Computed values

crystal, space group, system, measured, method, result
rhombohedral Zr₄CN₃, R3̄m, -, -, r2SCAN with the coupling to phonons, "linear specific heat coefficient γel (r2SCAN, incl. any SOC correction) 9.15 mJ/(mol K²)"
rhombohedral bismuth magnesium manganese oxide (Bi₂MgMnO₆), R3, -, -, "PBEsol, on the structure from r2SCAN+U", electronic dielectric constant calculated with PBEsol 7.69
tetragonal hafnium titanium nitride (Hf₄TiN₄), I4/m, (310) facet, -, PBEsol, γ_surf 1.83 J/m²
tetragonal SrO₂ (strontium dioxide), I4/mmm, -, "formation enthalpy = -631.4 kJ/mol, or -2.181 eV/atom (298 K)", r2SCAN, formation energy from the elements -2.09 eV/atom
orthorhombic lanthanum tantalum oxide (LaTa₃O₉), Pnma, -, -, r2SCANh, net magnetic moment μ 0.00 μB/atom
tetragonal Ca-Zr-Ir compound CaZr₂Ir₂, I4/mmm, -, -, "the Boltzmann equation for a metal (r2SCAN, scaled by Ziman's formula, with PBEsol's spin-orbit correction)", "phonon-limited resistivity at 77 K from the Ziman formula (r2SCAN, including any spin-orbit correction) 6.43 μΩ-cm"
tetragonal ruthenium aluminum boride (Ru₄Al₃B₂), P4/mmm, -, -, r2SCAN, bulk modulus K 241 GPa
Hf2Zn, I4/mmm, (103) surface, -, r2SCAN+rVV10, γ_surf 2.14 J/m²
tetragonal calcium copper nitride (Ca₂CuN₂), I4/mmm, -, -, r2SCAN+rVV10, formation energy from the elements -0.75 eV/atom
double perovskite La₂CuIrO₆, P2₁/c, -, -, r2SCAN, net magnetic moment μ 0.20 μB/atom
NiAs-type nickel bismuthide, -, -, -, r2SCAN, mean atomic volume 19.2 Å³/atom
orthorhombic yttrium aluminum sulfide (YAlS₃), Ama2, -, -, HSE06, calculated band gap 3.46 eV
tetragonal Ta-Fe-Pd compound TaFePd₆, P4/mmm, -, -, r2SCAN, net magnetic moment μ 0.00 μB/atom
Sc6CoTe2, P-62m, -, -, r2SCAN, mean atomic volume 21.7 Å³/atom
cotunnite-type barium bromochloride, -, -, -, "a model fitted to full electron-phonon transport (PBEsol, on bands fitted to HSE06's, with spin-orbit coupling)", "highest direction-averaged hole power factor (PF), modeled by a fit to full matrix elements 1.4 μW/(cm K²)"
orthorhombic strontium calcium gallium silicide (SrCa₂Ga₂Si₂), Immm, pair: Ga Si, -, a learned potential, "energy cost of the most favorable two-atom site exchange from a machine learning interatomic potential, in cells relaxed by that potential and not by DFT 0.22 eV; machine-learned potential energy difference, lowest competing ordering minus the given structure, in cells relaxed by that potential and not by DFT (smallest cells, or any size if clearly below that structure) 18 meV/atom"